Calculations on the ZnMo2Ti3 (1 0 1) surface [No. 123] (6.0 Å film) with AM05 yield a computed Eg of 0.00 eV.

Calculations on La6Mg4BC [No. 12] with r²SCAN yield a computed Eg of 0.00 eV.

With HSE03, we obtain for In2Ag2AuPd2 [No. 12] a computed Eg of 0.00 eV.

With HSEsol, we obtain for the MgRbSbBr6 (11-20) surface [No. 149] (7.1 Å film) a computed Eg of 4.18 eV.